Calculated properties

Within optB88-vdW on rev-vdW-DF2 geometries, an ordered monolayer of the amine C4H11N (R-NH2 → RNH2*, R = butyl) on bare La2O3(0001) in its hexagonal polymorph (4.99 × 10¹⁴ molecules/cm², 2 per cell) (remark: this kind of calculation missed its lab check; such changes were mostly too negative) is found to have a work function shift relative to the uncoated surface, from the vacuum potential step in the absence of band bending of -1.48 eV.
An ordered monolayer of the phosphonic acid C8H19O3P (R-PO(OH)2 → RPO3* + H2, R = octyl) on pristine (111) facet of Pt (3.75 × 10¹⁴ molecules/cm², 1 per cell) was studied in optB88-vdW on rev-vdW-DF2 geometries (remark: this kind of calculation missed its lab check; such changes were mostly too negative; noisy by about 0.05 eV), where its Φ_coated − Φ_uncoated equals -1.39 eV.
Within r²SCAN+rVV10 on rev-vdW-DF2 geometries, an ordered monolayer of the amine C10H6F17N (R-NH2 → RNH2*, R = 1H,1H,2H,2H-perfluorodecyl) on pristine (0001) facet of Ti (3.37 × 10¹⁴ molecules/cm², 1 per cell) (remark: this kind of calculation missed its lab check; r2SCAN+rVV10's magnetism here may be an artefact; such changes were mostly too negative; without spin, though the layer may be magnetic) is found to have a Φ_coated − Φ_uncoated of -1.45 eV.
An ordered monolayer of the carboxylic acid C5H10O2 (R-COOH → RCOO* + ½ H2, R = butyl) on bare CoSi2(111), ending in a Si-Co-Si trilayer (4.1 × 10¹⁴ molecules/cm², 2 per cell) was studied in BEEF-vdW on rev-vdW-DF2 geometries (remark: this kind of calculation missed its lab check; such changes were mostly too negative), where its Φ_coated − Φ_uncoated equals -2.53 eV.
Within rev-vdW-DF2, an ordered monolayer of the sulfonic acid C6H6O3S (R-SO3H → RSO3* + ½ H2, R = phenyl) on pristine (111) facet of Rh (3.22 × 10¹⁴ molecules/cm², 1 per cell) (remark: this kind of calculation missed its lab check; such changes were mostly too negative) is found to have a Φ_coated − Φ_uncoated of -2.50 eV.
An ordered monolayer of the alcohol C18H38O (R-OH → RO* + H*, R = octadecyl, H* on a surface anion) on bare AlN(10-10) surface (3.24 × 10¹⁴ molecules/cm², 1 per cell) was studied in optB88-vdW on rev-vdW-DF2 geometries (remark: this kind of calculation missed its lab check; such changes were mostly too negative), where its work function shift relative to the uncoated surface, from the vacuum potential step in the absence of band bending equals -0.06 eV.
Within rev-vdW-DF2, an ordered monolayer of the alcohol C10H5F17O (R-OH → RO* + ½ H2, R = 1H,1H,2H,2H-perfluorodecyl) on pristine (0001) facet of Co (3.17 × 10¹⁴ molecules/cm², 1 per cell) (remark: this kind of calculation missed its lab check; such changes were mostly too negative) is found to have a Φ_coated − Φ_uncoated of -0.61 eV.
An ordered monolayer of the alkyne C6H10 (R-C≡CH → RCC* + ½ H2, R = butyl) on bare RuAl(110) (5.32 molecules per nm², 2 per cell) was studied in rev-vdW-DF2 (remark: this kind of calculation missed its lab check; r2SCAN+rVV10's magnetism here may be an artefact; such changes were mostly too negative), where its Φ_coated − Φ_uncoated equals -1.31 eV.
An ordered monolayer of the phosphonic acid C8H19O3P (R-PO(OH)2 → RPO3H* + H*, R = octyl, H* on a surface anion) on bare (1-102)-oriented α-Al2O3 substrate (2.74 × 10¹⁴ molecules/cm², 2 per cell) was studied in BEEF-vdW on rev-vdW-DF2 geometries (remark: this kind of calculation missed its lab check; such changes were mostly too negative; protons moved, so the layer isn't quite the equation's product), where its work function shift relative to the uncoated surface, from the vacuum potential step in the absence of band bending equals -0.17 eV.
Within BEEF-vdW on rev-vdW-DF2 geometries, an ordered monolayer of the alkene C9H10 (Si-H* + R-CH=CH2 → Si-CH2CH2R*, R = benzyl) on Si(100)-(2×1), with one H on each dimer atom (3.38 molecules per nm², 2 per cell) (remark: this kind of calculation missed its lab check; such changes were mostly too negative) is found to have a work function shift relative to the uncoated surface, from the vacuum potential step in the absence of band bending of -0.54 eV.
Within rev-vdW-DF2, an ordered monolayer of the phosphonic acid C6H6F9O3P (R-PO(OH)2 → RPO3H* + ½ H2, R = 1H,1H,2H,2H-perfluorohexyl) on pristine (111) facet of Ag (2.32 × 10¹⁴ molecules/cm², 1 per cell) (remark: this kind of calculation missed its lab check; such changes were mostly too negative) is found to have a Φ_coated − Φ_uncoated of 0.75 eV.
Within optB88-vdW on rev-vdW-DF2 geometries, an ordered monolayer of the phosphonic acid C12H11O3P (R-PO(OH)2 → RPO3H* + ½ H2, R = biphenyl-4-yl) on pristine (111) facet of Ni (3.21 × 10¹⁴ molecules/cm², 1 per cell) (remark: this kind of calculation missed its lab check; such changes were mostly too negative; noisy by about 0.05 eV) is found to have a Φ_coated − Φ_uncoated of -1.18 eV.
An ordered monolayer of the thiol C12H10S (R-SH → RS* + ½ H2, R = biphenyl-4-yl) on pristine (110) facet of Ta (3.72 × 10¹⁴ molecules/cm², 2 per cell) was studied in rev-vdW-DF2 (remark: this kind of calculation missed its lab check; such changes were mostly too negative; a packing with broken molecules is lower, so the layer may not last), where its Φ_coated − Φ_uncoated equals -1.70 eV.
An ordered monolayer of the phosphonic acid C18H39O3P (R-PO(OH)2 → RPO3* + H2, R = octadecyl) on pristine (0001) facet of Ru (3.17 × 10¹⁴ molecules/cm², 1 per cell) was studied in BEEF-vdW on rev-vdW-DF2 geometries (remark: this kind of calculation missed its lab check; such changes were mostly too negative), where its Φ_coated − Φ_uncoated equals -0.81 eV.
Within rev-vdW-DF2, an ordered monolayer of the carboxylic acid C8H8O2 (R-COOH → RCOO* + H*, R = benzyl, H* on a surface anion) on clean rutile TiO2(110) (2.61 × 10¹⁴ molecules/cm², 1 per cell) (remark: this kind of calculation missed its lab check; sensitive to the slab's thickness; such changes were mostly too negative) is found to have a work function shift relative to the uncoated surface, from the vacuum potential step in the absence of band bending of -1.76 eV.
Within BEEF-vdW on rev-vdW-DF2 geometries, an ordered monolayer of the thiol C10H5F17S (R-SH → RS* + ½ H2, R = 1H,1H,2H,2H-perfluorodecyl) on bare WC(0001), ending in W (2.28 × 10¹⁴ molecules/cm², 1 per cell) (remark: this kind of calculation missed its lab check; such changes were mostly too negative) is found to have a Φ_coated − Φ_uncoated of -0.78 eV.